First-principles data

At the PBE level, P on the Ge site (P(Ge)) (next to 1 Ge and 3 Sn) in SnSi2Ge3 in P3m1 (1/12 substitution) (remark: doubtful) shows a density of states within about 0.4 eV of the Fermi level of 0.169 states/eV per atom.